compound, system, functional, mean separation of the defect's nitrogen atom from 3 neighbouring silicon atoms [Å]
4H-SiC, "interstitial nitrogen adjacent to silicon on the carbon site (N_i–Si_C), polytype 4H, defect charge +1, local symmetry C1", PBEsol at r2SCAN's lattice, 1.714